DFT results

SrIn₂As₂ (P6₃/mmc) was studied in r2SCAN+rVV10, where its square root of the per-axis mean-square displacement (MSD) of Sr at 298 K equals 0.101 Å, its square root of the per-axis mean-square displacement (MSD) of In at 298 K equals 0.104 Å and its square root of the per-axis mean-square displacement (MSD) of As at 298 K equals 0.096 Å. EuFe₄Sb₁₂ (Im-3) was studied in r2SCAN, where its square root of the per-axis mean-square displacement (MSD) of Eu at 298 K equals 0.119 Å, its square root of the per-axis mean-square displacement (MSD) of Fe at 298 K equals 0.068 Å and its square root of the per-axis mean-square displacement (MSD) of Sb at 298 K equals 0.078 Å. Ca6CoN5 (P63/mcm) was studied in r2SCAN, where its square root of the per-axis mean-square displacement (MSD) of Ca at 298 K equals 0.088 Å, its square root of the per-axis mean-square displacement (MSD) of Co at 298 K equals 0.074 Å and its square root of the per-axis mean-square displacement (MSD) of N at 298 K equals 0.094 Å. W6Co6C (Fd-3m) was studied in r2SCAN, where its square root of the per-axis mean-square displacement (MSD) of W at 298 K equals 0.056 Å, its square root of the per-axis mean-square displacement (MSD) of Co at 298 K equals 0.063 Å and its square root of the per-axis mean-square displacement (MSD) of C at 298 K equals 0.062 Å.